Calculated properties

Hf2Rh4Pt2B (I4/mmm) was studied in DFT (r2SCAN), where its n(B 2p) per atom summed over filled states equals 2.4 and its EF-referenced center of mass of the occupied B 2p partial DOS equals -5.48 eV. intermetallic Ti6NbIn (Pm-3, #200) was studied in DFT (r2SCAN), where its n(Ti 3d) per atom summed over filled states equals 2.9, its EF-referenced center of mass of the occupied Ti 3d partial DOS equals -1.15 eV, its n(Nb 4d) per atom summed over filled states equals 4.5, its EF-referenced center of mass of the occupied Nb 4d partial DOS equals -1.45 eV, its n(In 5s) per atom summed over filled states equals 1.2 and its EF-referenced center of mass of the occupied In 5s partial DOS equals -6.38 eV. Within r2SCAN+rVV10, Ba3GaO (Pm-3m) is found to have a n(Ba 5p) per atom summed over filled states of 5.9, an EF-referenced center of mass of the occupied Ba 5p partial DOS of -13.99 eV, a n(Ga 4s) per atom summed over filled states of 1.7, an EF-referenced center of mass of the occupied Ga 4s partial DOS of -5.18 eV, a n(Ga 4p) per atom summed over filled states of 3.2 and an EF-referenced center of mass of the occupied Ga 4p partial DOS of -0.57 eV. dysprosium bismuth bromide (DyBiBr6) (C2, #5) was studied in r2SCAN+rVV10, where its n(Dy 5d) per atom summed over filled states equals 1.7, its n(Bi 6s) per atom summed over filled states equals 2.0, its occupied Bi 6s band center relative to the valence band maximum equals -9.19 eV, its n(Bi 6p) per atom summed over filled states equals 2.0, its n(Br 4p) per atom summed over filled states equals 5.3 and its occupied Br 4p band center relative to the valence band maximum equals -1.46 eV. Within r2SCAN+rVV10, C6ON2S4F (Cmc21) is found to have a n(S 3p) per atom summed over filled states of 3.5, an EF-referenced center of mass of the occupied S 3p partial DOS of -5.40 eV, a n(F 2p) per atom summed over filled states of 5.1 and an EF-referenced center of mass of the occupied F 2p partial DOS of -8.18 eV. Within r2SCAN+U, cerium rhenium bromide (Ce4ReBr5) (C2/m, #12) is found to have a n(Br 4p) per atom summed over filled states of 5.3 and an EF-referenced center of mass of the occupied Br 4p partial DOS of -5.25 eV. Within DFT (r2SCAN), Hf3Ni2CuAl3 (P-62m) is found to have a n(Al 3p) per atom summed over filled states of 2.5 and an EF-referenced center of mass of the occupied Al 3p partial DOS of -3.36 eV. CaSc3Al8 (R3m) was studied in DFT (r2SCAN), where its n(Sc 3d) per atom summed over filled states equals 1.9, its EF-referenced center of mass of the occupied Sc 3d partial DOS equals -1.42 eV, its n(Al 3p) per atom summed over filled states equals 2.4 and its EF-referenced center of mass of the occupied Al 3p partial DOS equals -3.28 eV. Within DFT (r2SCAN), lanthanum copper silver germanide (La2Cu3AgGe4) (P-4m2, #115) is found to have a n(La 5d) per atom summed over filled states of 2.3, an EF-referenced center of mass of the occupied La 5d partial DOS of -2.64 eV, a n(La 4f) per atom summed over filled states of 0.2, an EF-referenced center of mass of the occupied La 4f partial DOS of -1.80 eV, a n(Cu 3d) per atom summed over filled states of 9.7 and an EF-referenced center of mass of the occupied Cu 3d partial DOS of -3.39 eV. Within r2SCAN+rVV10, GeSi2As3 (C2/m, #12) is found to have a n(As 4p) per atom summed over filled states of 3.4 and an occupied As 4p band center relative to the valence band maximum of -3.32 eV. Within DFT (r2SCAN), Ag3ScCl6 (R-3) is found to have a n(Ag 4d) per atom summed over filled states of 9.9, an occupied Ag 4d band center relative to the valence band maximum of -1.56 eV, a n(Sc 3d) per atom summed over filled states of 1.5, a n(Cl 3p) per atom summed over filled states of 5.5 and an occupied Cl 3p band center relative to the valence band maximum of -2.69 eV. Pb3O4 (Pbam) was studied in DFT (r2SCAN), where its n(Pb 6s) per atom summed over filled states equals 1.5, its occupied Pb 6s band center relative to the valence band maximum equals -6.49 eV, its n(Pb 6p) per atom summed over filled states equals 1.0, its occupied Pb 6p band center relative to the valence band maximum equals -3.25 eV, its n(O 2p) per atom summed over filled states equals 4.9 and its occupied O 2p band center relative to the valence band maximum equals -2.61 eV.